First-principles data

Compound, Symmetry, Case, Functional, Remark, Result
gas-phase reaction MoCl5Br → MoCl5 + Br, -, -, PBE0-D3(BJ), -, "bond-breaking enthalpy at 298 K 68.2 kJ/mol; ΔS(298 K, 1 bar) for the reaction 139 J/(mol K)"
amorphous In-Ga-Zn oxide (In:Ga:Zn = 2:1:1), -, "Ga atom (bonded to 4 O; 3.46 Å from the defect) at interstitial H (charge -1; as H on metal; nearest metals In at 1.8 Å, In at 1.9 Å, Ga at 2.8 Å, In at 3.4 Å and Ga at 3.5 Å)", LAK on r2SCAN geometries, such values missed their lab check; a learned potential made the glass; usually not the lowest form at this charge, C_Q(⁷¹Ga) -21.1 MHz
non-crystalline InGaZnO₄ formed by cooling at 270 kelvin per picosecond, -, "O atom (bonded to 1 In and 3 Zn; to 1 In and 2 Zn without the defect; 2.36 Å from the defect) at an O vacancy (charge +2; the missing O was bonded to 3 In and 1 Zn; nearest metals In at 1.8 Å, Zn at 2.2 Å, In at 2.4 Å, In at 2.6 Å and Zn at 3.3 Å)", r2SCAN, "not checked against measurements; a learned potential made the glass; includes a lasting rearrangement of the glass; without the cell's charged background, about 0.2 eV higher per unit of positive charge; with the core hole its sign may differ", "initial-state O 1s core-level binding energy shift relative to the O average in the defect-free film -0.13 eV; initial-state contribution to the O 1s binding energy shift, referenced to the same atom with no defect present 0.52 eV"
HfO₂ (polar orthorhombic Pca2₁) doped with Mg on 3.12% of the cation sublattice and charge-balanced by vacancies on 1.56% of O sites, -, "(001) film, 0% biaxial strain, Hf₃₁MgO₆₃ SQS cell, single domain, axis 1 = long axis, axis 3 ∥ P (fluorite reference)", r2SCAN+rVV10, not checked against measurements, "effective thin-film piezoelectric coefficient d33,f (substrate-clamped, along the surface normal) -3.10 pm/V"
AlB2-type magnesium diboride, -, -, r2SCAN+SOC, not checked against measurements, AFS (sum of spin-up and spin-down) 33.0 Å⁻²; average carrier speed at the Fermi level 9.59 ×10⁵ m/s; N(EF) 0.218 states/(eV atom)
PtAl, P2₁3, "freestanding NW (wire axis ∥ [100], D = 1.2 nm), longitudinal transport at 300 K, one 38-atom Al₁₉Pt₁₉ unit per period", PBEsol + non-self-consistent spin-orbit coupling on rescaled r2SCAN geometries, not checked against measurements, conductance in the ballistic limit (Fermi energy shifted by -0.2 eV) 3.18 G₀; conductance in the ballistic limit (Fermi energy shifted by -0.1 eV) 3.19 G₀; conductance in the ballistic limit (Fermi energy shifted by +0.1 eV) 3.80 G₀; conductance in the ballistic limit (Fermi energy shifted by +0.2 eV) 3.91 G₀
atomic H adsorbed on Mo(321) precovered with 13.5 H per nm², -, 1.11 nm² cell, rev-vdW-DF2, this method missed its lab check on clean surfaces, ΔEf (vs. H₂(g)) -0.43 eV; ΔE_ads relative to the clean surface (positive = weaker adsorption) 0.34 eV
cleavage of the Si–O bond by aqueous F⁻ in the Si(OH)₃-OSi(OH)₃ cluster model of SiO₂, -, "no further explicit waters, etchant at 1 mol/L, associative path", ωB97M-V/C-PCM//B3LYP-D4, "this method missed its lab check; the change with temperature is unreliable; with so few waters the separated reactants lie too high, so the etchant seems too reactive", common logarithm of the transition-state theory (TST) rate per bond per second in 1 molar etchant at 80 °C 6.7
SiHI₂ adsorbed on the Si-terminated CoSi₂(111) surface pre-covered by 6.3 I nm⁻², -, simulation cell of 1.12 nm² in the surface plane, rev-vdW-DF2, this method missed its lab check on clean surfaces; an adsorbed state may be short-lived, ΔE_ads relative to the clean surface (positive = weaker adsorption) 1.05 eV
gaseous Ni(OH)2, -, name: dihydroxonickel, binary-encounter-Bethe (BEB) theory on Hartree-Fock orbitals with an ωB97M-V threshold, not checked against measurements; Hartree-Fock's electronic state may differ from DFT's, Maxwellian electron-impact ionization rate coefficient at Te = 2 eV 6.8e-17 m³/s; Maxwellian electron-impact ionization rate coefficient at Te = 3 eV 7.2e-16 m³/s; Maxwellian electron-impact ionization rate coefficient at Te = 5 eV 5.7e-15 m³/s; Maxwellian electron-impact ionization rate coefficient at Te = 10 eV 3.5e-14 m³/s
"Si0.5Ge0.5(100)-(2×1), with one Cl on each dimer atom", -, "etch step (*Ge)(*GeCl)(*Si)SiCl + HCl(g) → (*Ge)(*Si)SiCl2 + *GeHCl (HCl breaking the Si-Ge dimer bond), 1.22 nm² cell", r2SCAN+rVV10, one random arrangement of the alloy, new Si–Cl bond length in the product 2.05 angstrom; new Ge–H bond length in the product 1.57 angstrom
a-In-Ga-O (cation ratio In:Ga = 2:1), -, "Ga atom (bonded to 4 O; 3.10 Å from the defect) at an O vacancy (charge 0; the missing O was bonded to 2 In and 1 Ga; nearest metals In at 1.7 Å, In at 1.7 Å, Ga at 2.6 Å, Ga at 3.1 Å and Ga at 3.3 Å)", LAK on r2SCAN geometries, such values missed their lab check; a learned potential made the glass; it may ionize in a larger cell, C_Q(⁷¹Ga) 18.0 MHz
gas-phase bond fission of TeOF₄ yielding TeOF₃ + F, -, -, ωB97M-V//ωB97X-D3(BJ), "not checked against measurements; unsure, as CCSD(T) disagrees", BDE at 0 K 3.04 eV
amorphous Si₃N₄ surface with 4.3 NH₂ nm⁻² and 4.3 NH nm⁻², -, "reaction [C2HN3]H* + RuO4 → [C2HN3]ORuO2(OH)* at a full inhibitor layer of 1,2,4-triazole (bound by triazole + NH2* → C2H2N3* + NH3; 3.4 per nm²), lateral cell area: 1.16 nm²", HSE06-D3(BJ)//r2SCAN+rVV10, not checked against measurements; its edge-sharing tetrahedra may be unusually reactive; one patch of a glass that a learned potential made; the slab has a lower form, ETS relative to the separated reactants 0.61 eV; activation barrier from the adsorbed state 1.25 eV; E(adsorbed products) − E(separated reactants) -2.45 eV
aqueous cleavage of the Ge-S bond of Ge(OH)3-SGeH3 (a cluster model of sulfur-passivated germanium) by HCl, -, "explicit solvation by 3 extra waters, 1 molar etchant in preassociated form, associative channel", ωB97M-V/C-PCM//B3LYP-D4, this method missed its lab check, "ΔG of the reactant complex vs. separated reactants (25 °C) 14.7 kJ/mol; ΔG_TS1 referenced to the separate reactants (Ge–Cl bond making and H transfer, T = 25 °C) 64.2 kJ/mol; G(adduct intermediate) − G(separated reactants) at 25 °C 61.2 kJ/mol; ΔG(separated reactants → product complex) at 25 °C 24.1 kJ/mol"
a-In-Zn-O (cation ratio In:Zn = 2:1), -, "In atom (bonded to 5 O and 1 H; to 5 O without the defect; 2.02 Å from the defect) at an O vacancy holding two H (charge 0; as two H on metals; the missing O was bonded to 4 In; nearest metals In at 2.1 Å, In at 2.2 Å, In at 2.7 Å, In at 3.0 Å and In at 3.5 Å)", r2SCAN, "such values missed their lab check, which had only other elements; a learned potential made the glass; the structure isn't a minimum in HSE06", ¹¹⁵In NMR quadrupolar coupling parameter C_Q -122 MHz; EFG asymmetry parameter η 0.85
B2 MgPd, -, r2SCAN lattice parameters and atomic positions, r2SCAN, the lattice has imaginary phonons at 295 K in one or more functionals, ρλ at constant λ 8.03 ×10⁻¹⁶ Ω m²
gaseous NbF3Cl2⁻, -, "doublet, anion of: dichlorotrifluoroniobium", ωB97X-D3(BJ), -, zero-point vibrational energy 0.222 eV; lowest harmonic vibrational frequency 70 cm-1; highest ν_harm 671 cm-1
amorphous In-Ga oxide (In:Ga = 1:1), -, "O atom (bonded to 2 In and 1 Ga; 3.05 Å from the defect) at interstitial H (charge +1; as a hydroxyl; nearest metals Ga at 2.4 Å, Ga at 2.5 Å, In at 2.5 Å, In at 2.6 Å and Ga at 3.1 Å)", LAK on r2SCAN geometries, such values missed their lab check; a learned potential made the glass, ¹⁷O quadrupole coupling C_Q (eQV_zz/h) 5.28 MHz
bare (110) face of tungsten, -, "tetrakis(dimethylamido)hafnium adsorbed on a full inhibitor layer of 2,2,6,6-tetramethyl-3,5-heptanedione (enol) (bound by Hthd → C11H19O2* + ½ H2; 1.3 per nm²), lateral cell area: 1.48 nm²", rev-vdW-DF2//r2SCAN+rVV10, not checked against measurements, E_ads of the molecule (negative = bound) -0.72 eV
"TiO₂(001) (anatase, hydroxylated, terminal OH at 4.7 nm⁻²)", -, "surface Ti atom (bonded to 5 O, and to O of the adsorbate; 1.5 Å below the adsorbate-free surface's top heavy atom) beside the adsorbed product of the step O-H* + MoO2Cl2 → O-MoO2Cl* + HCl, coverage = 0.78/nm2", HSE06 ΔSCF on r2SCAN+rVV10 geometries, "its lab check passed, but had no case like this; the real surface's full reconstruction is left out; its calibration, in a metal, may not carry over; the product may have lower forms; less sure for a transition metal in a compound", binding energy Eb of the titanium 2p3/2 level with respect to the vacuum level of the surface without adsorbates (calibrated to one measured line) 463.65 eV
BN (boron nitride), F4̄3m, "carbon-for-boron substitution (C_B), charge -1, atom: B with 3 N at 1.54 Å and 1 C at 1.61 Å, 1.6 Å from the defect", HSE06 ΔSCF on r2SCAN geometries, "such values missed their lab check, which had only other elements", binding-energy shift of the B 1s photoemission peak from its position in the defect-free material -1.38 eV
otherwise Cl-terminated Ge(001)-(2×1), -, "reaction Si3H8(g) → Si2H5* + SiH3* (dissociative adsorption) at the two atoms of one dimer (bare Ge and bare Ge), 2.56 nm² slab cell", transition-state theory on r2SCAN+rVV10, this method missed its lab check on barriers; one fragment hasn't reached its own site, "log10(rate/s⁻¹) per free site from the gas at 1 Torr, 300 °C 3.7; log10(rate/s⁻¹) per free site from the gas at 1 Torr, 400 °C 3.1; log10(rate/s⁻¹) per free site from the gas at 1 Torr, 500 °C 2.6; log10 of the rate constant in s⁻¹ from the adsorbed state at 300 °C 8.7; log10 of the rate constant in s⁻¹ from the adsorbed state at 400 °C 9.1; log10 of the rate constant in s⁻¹ from the adsorbed state at 500 °C 9.4"
amorphous InGaZnO_x (In/Ga/Zn molar ratio 5/1/3), -, "In atom (bonded to 5 O; 3.37 Å from the defect) at interstitial H (charge +1; as a hydroxyl; nearest metals Zn at 2.4 Å, In at 2.5 Å, In at 2.8 Å, In at 3.0 Å and In at 3.1 Å)", r2SCAN, "not checked against measurements; a learned potential made the glass; without the cell's charged background, about 0.2 eV higher per unit of positive charge; with the core hole its sign may differ", "initial-state In 1s core-level binding energy shift relative to the In average in the defect-free film -0.02 eV; initial-state contribution to the In 1s binding energy shift, referenced to the same atom with no defect present 0.10 eV"
"1H-WSe₂ monolayer, free-standing, with one top-side Se point vacancy and one Sb atom", -, "landing site when arriving from above, periodic 80-atom sheet", r2SCAN+rVV10, -, highest occupied level relative to vacuum on the atom side -5.30 eV; ε_LUMO relative to E_vac on the atom's side -5.11 eV
Cu (copper), Fm3̄m, "freestanding 1.14-nm-thick (110)-oriented thin film, number of atomic layers N = 9", r2SCAN, this method missed its lab check on elements' work functions, work function 4.29 eV
a-Ga-Zn-O (cation ratio Ga:Zn = 1:1), -, "Ga atom (bonded to 3 O; to 4 O without the defect; 2.52 Å from the defect) at an O vacancy (charge +2; the missing O was bonded to 2 Ga and 2 Zn; nearest metals Ga at 2.5 Å, Zn at 2.6 Å, Zn at 3.0 Å, Ga at 3.1 Å and Zn at 3.1 Å)", r2SCAN, "not checked against measurements; a learned potential made the glass; without the cell's charged background, about 0.2 eV higher per unit of positive charge; with the core hole its sign may differ", "initial-state Ga 1s core-level binding energy shift relative to the Ga average in the defect-free film 0.68 eV; initial-state contribution to the Ga 1s binding energy shift, referenced to the same atom with no defect present 0.65 eV"
amorphous SiO₂ with 4.1 OH groups/nm², -, "Hf atom (in C7H11HfN; bonded to N and 5 C, and to 2 O of the surface) of the adsorbed product of the step O-H* + O-Hf(C5H5)(NMe2)2* → (O)2Hf(C5H5)(NMe2)* + HNMe2 (earlier: HfCp(NMe2)3 binds at O-H and loses NMe2 as HNMe2), coverage = 0.69/nm2", HSE06 ΔSCF on r2SCAN+rVV10 geometries, "its lab check passed, but had no case like this; one small patch, and a learned potential made the glass; the surface is metastable, as it has a lower form; its calibration, in a metal, may not carry over; the product may have lower forms; less sure for a transition metal in a compound", binding energy Eb of the hafnium 4f7/2 level with respect to the vacuum level of the surface without adsorbates (calibrated to one measured line) 22.40 eV
hydroxylated monoclinic ZrO₂(1̄11) surface (4.5 bridging OH/nm²), -, "Zr atom (in C6H17N2OZr; bonded to 2 N and O, and to 2 O of the surface) of the adsorbed product of the step O-Zr(NEtMe)3* + H2O → O-Zr(NEtMe)2(OH)* + HNEtMe (earlier: Zr(NEtMe)4 binds at O-H and loses NEtMe as HNEtMe), coverage = 0.75/nm2", r2SCAN ΔSCF on r2SCAN+rVV10 geometries, "its lab check passed, but had no case like this; the product may have lower forms; less sure for a transition metal in a compound", "Zr 3d5/2 binding energy shift relative to the substrate peak -0.51 eV; Zr 3d5/2 core-level shift excluding final-state screening, relative to the same line of the substrate -0.62 eV; core-hole screening contribution to the Zr 3d5/2 BE shift relative to the substrate signal 0.11 eV"
fluorinated bixbyite In₂O₃(111) with 3.4 F/nm², -, "ligand transfer F* + Si(CH3)3(NMe2) → NMe2* + SiF(CH3)3, which hands NMe2 to a top In atom (originally bonded to 3 O and 3 F), lateral cell area of 1.78 nm²", ωB97M-V//r2SCAN+rVV10, not checked against measurements, "reaction energy ΔE = E(separated products) − E(separated reactants), lowest-energy surface structure found -0.30 eV"
"HNMe2 adsorbed on a free monolayer of MoS2, with one top S in 16 missing", -, molecularly adsorbed at 0.72 per nm², rev-vdW-DF2//r2SCAN+rVV10, not checked against measurements, "electronic adsorption energy ΔE_ads, exothermic negative -0.38 eV"
dissociative ionization of gas-phase POBr₂ by electron impact to give POBr⁺ + Br + 2e⁻, -, -, CCSD(T)//ωB97X-D3(BJ), not checked against measurements, thermodynamic energy threshold E_thr at 0 K 11.65 eV